DFT results

optB88-vdW//rev-vdW-DF2 gives the reaction ScCp3(g) + 3 Al(CH3CH(CH2)CH3)3(g) → Al3Sc(s) + 3 CpH(g) + 3 CH3CH(CH3)CH3(g) + 6 CH3C(CH2)CH3(g) (remark: this method missed its lab check, putting depositions too far uphill) an electronic reaction energy of 4.05 eV, a reaction free energy with each gas at 1 bar (200 °C) of -2.35 eV, a reaction free energy with each gas at 1 bar (300 °C) of -3.58 eV and a reaction free energy with each gas at 1 bar (400 °C) of -4.80 eV.

rev-vdW-DF2 gives the reaction 1/2 [Ta(CH3O)5]2(g) + 5 Al(C2H5)3(g) → Ta(s) + 5 Al(C2H5)2(CH3O)(g) + 5/2 C2H4(g) + 5/2 C2H6(g) (remark: this method missed its lab check, putting depositions too far uphill) an electronic reaction energy of 0.66 eV, a reaction free energy with each gas at 1 bar (200 °C) of -2.72 eV, a reaction free energy with each gas at 1 bar (300 °C) of -3.40 eV and a reaction free energy with each gas at 1 bar (400 °C) of -4.06 eV.

optB88-vdW//rev-vdW-DF2 gives the reaction Ir(EtCp)(cod)(g) + SiCl4(g) + 9/2 H2(g) → IrSi(s) + cyclo[C(CHCH3)CHCHCHCH](g) + 2 C2H4(g) + C2H2(g) + 2 CH4(g) + 4 HCl(g) (cod: 1,5-cyclooctadiene) (remark: this method missed its lab check, putting depositions too far uphill) an electronic reaction energy of 3.76 eV, a reaction free energy with each gas at 1 bar (200 °C) of 0.39 eV, a reaction free energy with each gas at 1 bar (300 °C) of -0.32 eV and a reaction free energy with each gas at 1 bar (400 °C) of -1.02 eV.

r²SCAN+rVV10//rev-vdW-DF2 predicts that the reaction Rh(C2H4)2(acac)(g) + 1/2 CH3CH2OH(g) → Rh(s) + 3/2 CH2CO(g) + 2 C2H4(g) + C2H2(g) + CO(g) + 5/2 H2(g) (acac: acetylacetonate) (remark: this method missed its lab check, putting depositions too far uphill) has an electronic reaction energy of 7.58 eV, a reaction free energy with each gas at 1 bar (200 °C) of 2.03 eV, a reaction free energy with each gas at 1 bar (300 °C) of 1.07 eV and a reaction free energy with each gas at 1 bar (400 °C) of 0.10 eV.

RPBE//rev-vdW-DF2 gives molybdenum deposition via Mo(CO)6(g) + 3 O2(g) → Mo(s) + 6 CO2(g) (remark: this method missed its lab check, putting depositions too far uphill) an electronic reaction energy of -13.82 eV, a reaction free energy with each gas at 1 bar (200 °C) of -14.49 eV, a reaction free energy with each gas at 1 bar (300 °C) of -14.65 eV and a reaction free energy with each gas at 1 bar (400 °C) of -14.82 eV.

r²SCAN+rVV10//rev-vdW-DF2 gives the reaction TaCp(CO)4(g) + 2 SiH4(g) → TaSi2(s) + 5/2 C2H2(g) + 4 CO(g) + 4 H2(g) (remark: this method missed its lab check, putting depositions too far uphill) an electronic reaction energy of 7.93 eV, a reaction free energy with each gas at 1 bar (200 °C) of 2.42 eV, a reaction free energy with each gas at 1 bar (300 °C) of 1.39 eV and a reaction free energy with each gas at 1 bar (400 °C) of 0.35 eV.

rev-vdW-DF2 gives the reaction Ir(acac)3(g) + 9/2 Zn(C2H5)2(g) → Ir(s) + 9/2 Zn(g) + 27/2 C2H4(g) + 6 CO(g) + 6 H2(g) (acac: acetylacetonate) (remark: this method missed its lab check, putting depositions too far uphill) an electronic reaction energy of 19.12 eV, a reaction free energy with each gas at 1 bar (200 °C) of 0.43 eV, a reaction free energy with each gas at 1 bar (300 °C) of -2.97 eV and a reaction free energy with each gas at 1 bar (400 °C) of -6.34 eV.

optB88-vdW//rev-vdW-DF2 gives the reaction 3 RhCl(PF3)2(g) + 11/2 SiH3CH3(g) → Rh3Si4(s) + 6 PF3(g) + 3/2 SiCl2(g) + 33/4 H2(g) + 11/2 CH3(g) (remark: this method missed its lab check, putting depositions too far uphill) an electronic reaction energy of 6.34 eV, a reaction free energy with each gas at 1 bar (200 °C) of -2.82 eV, a reaction free energy with each gas at 1 bar (300 °C) of -4.45 eV and a reaction free energy with each gas at 1 bar (400 °C) of -6.09 eV.